Computed values

Crystal  Space group  System  Theory  Remark  Result
Chevrel-phase Mo₆BiSe₈  -  -  HSE12  -  mean density of states in a window of roughly ±0.4 eV centred on E_F 0.279 states/eV per atom
La₆IrCoPt₂  R3  -  SG4  -  mean density of states in a window of roughly ±0.4 eV centred on E_F 0.763 states/eV per atom
Fe₁₄CoSi  Cmmm  -  r2SCAN  -  mean density of states in a window of roughly ±0.4 eV centred on E_F 0.554 states/eV per atom; spin polarization around the Fermi energy -39.40 %; maximum local spin moment 2.786 μB
WTiC2  Pmm2  neutral Ti-on-W antisite, 32-atom cell  r2SCAN+D3(BJ)-ATM+SOC  -  mean density of states in a window of roughly ±0.4 eV centred on E_F 0.649 states/eV per atom
ScZnIn  P6₃mc  neutral Zn self-interstitial, 36-atom supercell  HSE06  -  mean density of states in a window of roughly ±0.4 eV centred on E_F 0.271 states/eV per atom
CaMgAu2  P4/mmm  neutral Mg vacancy, 32-atom cell  optB88-vdW  -  mean density of states in a window of roughly ±0.4 eV centred on E_F 0.395 states/eV per atom
W2SnTe3SSe2  -  sheet  r2SCAN+rVV10  doubtful  mean density of states in a window of roughly ±0.4 eV centred on E_F 0.319 states/eV per atom
MgLa₂Ni₄Ge₃  P-4m2  neutral Ni-on-La antisite, 30-atom supercell  HSE06  -  mean density of states in a window of roughly ±0.4 eV centred on E_F 0.468 states/eV per atom
AuCu₃  I4/mmm  -  LDA  -  mean density of states in a window of roughly ±0.4 eV centred on E_F 0.270 states/eV per atom
TaS2  -  Br substituting for S in a sheet, 1 in 24  PBEsol  -  mean density of states in a window of roughly ±0.4 eV centred on E_F 0.369 states/eV per atom
CrPt₆In  P4/mmm  Cu substitutional on Cr, 1 in every 4 substituted  r2SCAN+rVV10  -  mean density of states in a window of roughly ±0.4 eV centred on E_F 0.864 states/eV per atom; spin polarization around the Fermi energy 25.92 %; maximum local spin moment 3.081 μB
gamma′-Ni3Al  Pm-3m  Ge substituting for Ni, 1 in 24  r2SCAN  -  mean density of states in a window of roughly ±0.4 eV centred on E_F 0.633 states/eV per atom; spin polarization around the Fermi energy -31.90 %; total magnetization of the cell 3.658 μB; maximum local spin moment 0.338 μB
TaFe₄In  F-43m  neutral In-on-Fe antisite, 24-atom supercell  PBEsol  -  mean density of states in a window of roughly ±0.4 eV centred on E_F 0.832 states/eV per atom; spin polarization around the Fermi energy -6.44 %; total magnetization of the cell 22.67 μB; maximum local spin moment 1.726 μB
cubic PuAl₃  -  -  AM05  not the ground state  mean density of states in a window of roughly ±0.4 eV centred on E_F 1.640 states/eV per atom; spin polarization around the Fermi energy 69.90 %; maximum local spin moment 4.959 μB
VMoC  P3m1  Re substituting for Mo, 11.1% Re  r2SCAN  -  mean density of states in a window of roughly ±0.4 eV centred on E_F 0.487 states/eV per atom
HfPdGa  P-62c  In substitutional on Pd (10-fold site), 1 in every 12 substituted  PBEsol  -  mean density of states in a window of roughly ±0.4 eV centred on E_F 0.407 states/eV per atom
Ta2S  P4/nmm  -  mBEEF  -  mean density of states in a window of roughly ±0.4 eV centred on E_F 0.474 states/eV per atom
ordered Sc₂Zn₃Si₀.₅Ge₀.₅  Fmm2  -  PBEsol  -  mean density of states in a window of roughly ±0.4 eV centred on E_F 0.547 states/eV per atom; highest phonon frequency at q = 0 for the cell used in the calculation 336.0 1/cm
SnGeSi₄  P-3m1  -  r2SCAN  -  mean density of states in a window of roughly ±0.4 eV centred on E_F 0.086 states/eV per atom
Sc4Ni8Pt8Zn3Au  Fmm2  -  PBEsol  -  mean density of states in a window of roughly ±0.4 eV centred on E_F 0.677 states/eV per atom; mixing energy relative to ScNi₂Pt₂Au and ScNi₂Pt₂Zn in the Imm2 structure -7.929 meV/atom
L12 Fe₃Ga  -  Hg substitutional on Ga, 12.5% Hg substitution  HLE17  -  mean density of states in a window of roughly ±0.4 eV centred on E_F 0.617 states/eV per atom; spin polarization around the Fermi energy -56.06 %; total magnetization of the cell 60.41 μB; maximum local spin moment 2.637 μB
PbRu₂ZrO₆  R3  neutral vacant Zr site, 40-atom supercell  MS-PBEl  -  mean density of states in a window of roughly ±0.4 eV centred on E_F 0.364 states/eV per atom; spin polarization around the Fermi energy -48.58 %; total magnetization of the cell 11.97 μB; maximum local spin moment 1.127 μB
W₂AgCuAl₈  P312  Nb substitutional on W (next to 9 Al and 3 Cu), 1 in every 6 substituted  r2SCAN+SOC  -  mean density of states in a window of roughly ±0.4 eV centred on E_F 0.484 states/eV per atom
Ca6YSe8  I4/mmm  -  r2SCAN+SOC  -  mean density of states in a window of roughly ±0.4 eV centred on E_F 0.367 states/eV per atom